Simulation summary

formula & case & method & remark & bond dissociation energy at 0 K [eV] \\
\hline
gas-phase dissociation Nb(O)HEt2 → Nb(O)Et2 + H & - & ωB97M-V//ωB97X-D3(BJ) & not checked against measurements & 3.02 \\
gas-phase dissociation Co(C2Me2)(CO)2(NO) → Co(C2Me2)(CO)(NO) + CO & C2Me2: 2-butyne & PBE0-D3(BJ)//ωB97X-D3(BJ) & not checked against measurements & 0.67 \\
gas-phase dissociation BH(iPr)2 → BH(iPr) + iPr & - & r²SCAN-D4//ωB97X-D3(BJ) & not checked against measurements & 3.77 \\
gas-phase dissociation CoH(iPr-amd) → CoH + iPr-amd & iPr-amd: N,N'-diisopropylacetamidinato & PBE0-D3(BJ)//ωB97X-D3(BJ) & not checked against measurements; the double hybrid and the other functionals disagree & 3.57 \\
gas-phase dissociation SnMe3(GeH3) → SnMe2(GeH3) + CH3 & - & CCSD(T)//ωB97X-D3(BJ) & not checked against measurements & 2.93 \\
gas-phase dissociation PdCpH → PdH + Cp & - & B2GP-PLYP-D3(BJ)//ωB97X-D3(BJ) & not checked against measurements & 2.30 \\
gas-phase dissociation GaMe3(thf) → GaMe3 + THF & thf: tetrahydrofuran & B2GP-PLYP-D3(BJ)//ωB97X-D3(BJ) & not checked against measurements & 0.68 \\
gas-phase dissociation Cr(CO)4(PMe3) → Cr(CO)4 + PMe3 & - & PBE0-D3(BJ)//ωB97X-D3(BJ) & not checked against measurements & 2.03 \\
gas-phase dissociation PMe2(NEtMe) → PMe(NEtMe) + CH3 & - & B2GP-PLYP-D3(BJ)//ωB97X-D3(BJ) & not checked against measurements & 2.86 \\
gas-phase dissociation Cr(CO)5(SMe2) → Cr(CO)5 + Me2S & - & ωB97M-V//ωB97X-D3(BJ) & not checked against measurements & 1.32 \\
gas-phase dissociation SbMe2(NHtBu) → SbMe2 + NHtBu & - & ωB97M-V//ωB97X-D3(BJ) & not checked against measurements & 2.54 \\
the gas-phase dissociation MnCp(CO)2(CNMe) → MnCp(CO)2 + CNMe & CNMe: methyl isocyanide & PBE0-D3(BJ)//ωB97X-D3(BJ) & not checked against measurements; the double hybrid and the other functionals disagree; a ground state's spin is unsure & 1.99 \\
gas-phase dissociation InCl2(iPr-amd) → InCl2 + iPr-amd & iPr-amd: N,N'-diisopropylacetamidinato & PBE0-D3(BJ)//ωB97X-D3(BJ) & not checked against measurements & 3.53 \\
gas-phase dissociation SbH2(NHtBu) → SbH2 + NHtBu & - & PBE0-D3(BJ)//ωB97X-D3(BJ) & not checked against measurements & 2.25 \\
gas-phase dissociation VH(vinyl)3 → V(vinyl)3 + H & - & ωB97M-V//ωB97X-D3(BJ) & not checked against measurements & 1.85 \\
gas-phase dissociation YCl3(PMe3) → YCl2(PMe3) + Cl & - & r²SCAN-D4//ωB97X-D3(BJ) & not checked against measurements & 5.75 \\
gas-phase dissociation Se(NH2)(OtBu) → Se(NH2) + OtBu & - & ωB97M-V//ωB97X-D3(BJ) & not checked against measurements & 2.25 \\
gas-phase dissociation NbF5(NMe3) → NbF5 + NMe3 & - & ωB97M-V//ωB97X-D3(BJ) & not checked against measurements & 1.32 \\
loss of allyl from gas-phase Ge(allyl)Cl$_3$ to give GeCl$_3$ & - & CCSD(T)//ωB97X-D3(BJ) & not checked against measurements & 2.81 \\
gas-phase dissociation BMe2(NC4H8) → BMe2 + NC4H8 & ligand: pyrrolidino & r²SCAN-D4//ωB97X-D3(BJ) & not checked against measurements & 4.91 \\
gas-phase dissociation Ru(MeCp)H → Ru(MeCp) + H & - & CCSD(T)//ωB97X-D3(BJ) & not checked against measurements; some of this molecule's thresholds have a large triples correction & 3.33 \\
the gas-phase dissociation TeH(OtBu) → Te(OtBu) + H & - & r²SCAN-D4//ωB97X-D3(BJ) & not checked against measurements & 2.53 \\